Crystal  Space group  Method  Result
Mg₅Ga₃  I4/mcm  r2SCAN meta-GGA  spectral width of the hyperbolic region 0.00 eV; CIELAB chroma 2; lightness index L* 92; color coordinate a* 0.00; CIE b* 2; minimum principal-axis plasma energy ħω_p,min 5.23 eV
Pd2CuZn2Al  Pmc21  r2SCAN meta-GGA  spectral width of the hyperbolic region 0.00 eV; CIELAB chroma 36; lightness index L* 89; color coordinate a* -1; CIE b* 36; minimum principal-axis plasma energy ħω_p,min 6.91 eV
rock-salt tin telluride  Fm3̄m  r2SCAN+rVV10  spectral width of the hyperbolic region 0.00 eV; CIELAB chroma 7; lightness index L* 89; color coordinate a* 7; CIE b* 0.0; solar absorptivity of a planar surface 30 %
LaNiO₃  R3̄c  r2SCAN meta-GGA  spectral width of the hyperbolic region 0.00 eV; CIELAB chroma 10; lightness index L* 57; color coordinate a* 0.00; CIE b* 10; minimum principal-axis plasma energy ħω_p,min 3.02 eV
Sc₄SbSeBr₄  P2/m  r2SCAN meta-GGA  spectral width of the hyperbolic region 0.78 eV; CIELAB chroma 37; lightness index L* 45; color coordinate a* 37; CIE b* -3; minimum principal-axis plasma energy ħω_p,min 0.35 eV
Na₃IrB  P4/nmm  r2SCAN meta-GGA  spectral width of the hyperbolic region 0.00 eV; CIELAB chroma 22; lightness index L* 78; color coordinate a* 2; CIE b* 22; minimum principal-axis plasma energy ħω_p,min 1.37 eV
SnTaS₂  P6₃/mmc  r2SCAN+rVV10  spectral width of the hyperbolic region 0.67 eV; CIELAB chroma 11; lightness index L* 70; color coordinate a* 8; CIE b* 7; minimum principal-axis plasma energy ħω_p,min 2.34 eV
Ti₃Ta₃N₇  R3  r2SCAN meta-GGA  spectral width of the hyperbolic region 0.00 eV; CIELAB chroma 22; lightness index L* 82; color coordinate a* 1; CIE b* 22; minimum principal-axis plasma energy ħω_p,min 1.96 eV